Computed values

compound & space group & system & theory & remark & result \\
\hline
stack of ZrO$_{2}$ (monoclinic, (010) orientation) between TiN(001) electrodes with its oxygen content raised by 5.5 atoms/nm² & - & N atom (bonded to 1 Al at 1.90 Å and 4 Ti at 1.97 to 2.37 Å; bonded to the added Al; in the electrode's outer plane) at Al on Ti's site (1.0 Å outside the electrode's outer plane) in a stack & LAK ΔSCF on r2SCAN geometries & atoms' shifts narrowly missed their lab check; one small model of the interface; atoms move off their sites & core-level N 1s binding-energy shift (relative to the same atom without the defect) -0.10 eV \\
Si(100)-(2×1):H,OH with one of each on every dimer and all OH along the same edge of the row & - & N atom (in a molecule with no bond to the surface; bonded to 3 C; one of 2 alike) of intact adsorbed 1,3-dimethylimidazol-2-ylidene, θ = 0.85 nm⁻² & HSE06 ΔSCF on r2SCAN+rVV10 geometries & not checked against measurements; the surface is metastable, as it has a lower form; at best metastable, as a reacted form is lower; less sure, as electrons probably drifted into a level that the hole pulls down & core-level N 1s binding-energy shift (relative to N bonded to 3 C in gaseous IMe) 0.26 eV \\
wurtzite AlN & P63mc & Be on Al's site next to Si on Al's site, charge 0, atom: N with 1 Si at 1.74 Å, 2 Al at 1.91 to 1.92 Å and 1 Be at 2.01 Å, 1.7 Å from the defect & PBEsol ΔSCF on r2SCAN geometries & such values missed their lab check & core-level N 1s binding-energy shift (relative to the perfect crystal) 0.19 eV \\
monoclinic HfO$_{2}$(-111) hydroxylated to 2.3 bridged and 2.3 terminal OH groups/nm² & - & N atom (in C16H41HfN4; bonded to H, 2 C and Hf) of reacted Hf(NEt2)4 (turned into C16H41HfN4 (with H from the slab, on O)), θ = 0.57 nm⁻² & r2SCAN ΔSCF on r2SCAN+rVV10 geometries & not checked against measurements; other products may be lower & core-level N 1s binding-energy shift (relative to N bonded to 2 C and Hf in gaseous Hf(NEt2)4) 1.79 eV; initial-state part of the N 1s shift (relative to N bonded to 2 C and Hf in gaseous Hf(NEt2)4) 2.18 eV; final-state (screening) part of the N 1s shift (relative to N bonded to 2 C and Hf in gaseous Hf(NEt2)4) -0.39 eV \\